{"formula": "D019 MoCo3", "sg": "P63/mmc", "case": "+0.5% biaxial strain in the (0001) plane", "xc": "PBEsol+SOC", "DOS within ~0.2 eV of E_F [states/eV per atom]": 0.797, "maximum atom-resolved spin moment [Bohr magnetons]": 0.340, "magnitude of the largest atomic orbital magnetic moment [Bohr magnetons]": 0.012}
{"formula": "Al5CuRh4", "sg": "P4/mmm, tetragonal", "case": "-1.2% biaxial strain in the (001) plane", "xc": "BLYP", "remark": "doubtful", "DOS within ~0.2 eV of E_F [states/eV per atom]": 0.264}
{"formula": "ZnFe4Ti", "sg": "F-43m, cubic", "case": "+1.6% biaxial strain in the (110) plane, other dimensions held", "xc": "r2SCAN", "remark": "doubtful", "DOS within ~0.2 eV of E_F [states/eV per atom]": 0.830, "spin polarisation of the electronic states near the Fermi level [%]": -43.99, "maximum atom-resolved spin moment [Bohr magnetons]": 2.198}
{"formula": "InNiCoSb", "sg": "Pmma, orthorhombic", "case": "+3% biaxial strain in the (100) plane, other dimensions held", "xc": "r2SCAN", "DOS within ~0.2 eV of E_F [states/eV per atom]": 0.571, "spin polarisation of the electronic states near the Fermi level [%]": -19.61, "maximum atom-resolved spin moment [Bohr magnetons]": 1.334}
{"formula": "AlIn2N2Sb", "sg": "P-3m1, trigonal", "xc": "PBEsol", "DOS within ~0.2 eV of E_F [states/eV per atom]": 0.176}
{"formula": "Co2NpGe2", "sg": "I4/mmm, tetragonal", "xc": "HSE06", "remark": "doubtful: the cells may be in different spin or electronic states, so their differences needn't come from the stated change", "DOS within ~0.2 eV of E_F [states/eV per atom]": 0.353}
{"formula": "rock-salt TaC", "sg": "Fm-3m", "case": "-0.8% uniaxial strain along [110]", "xc": "r2SCAN", "DOS within ~0.2 eV of E_F [states/eV per atom]": 0.294, "average Fermi velocity [10⁵ m/s]": 10.18, "strain energy [meV/atom]": 1.225, "uniaxial tensile stress (negative in compression) [GPa]": -4.504}
{"formula": "Mn3Co5Pt2", "sg": "P3m1", "xc": "PBEsol", "remark": "doubtful: the run may have ended in a false, metastable or unconverged electronic or spin state", "DOS within ~0.2 eV of E_F [states/eV per atom]": 1.476, "spin polarisation of the electronic states near the Fermi level [%]": -0.60, "maximum atom-resolved spin moment [Bohr magnetons]": 1.557}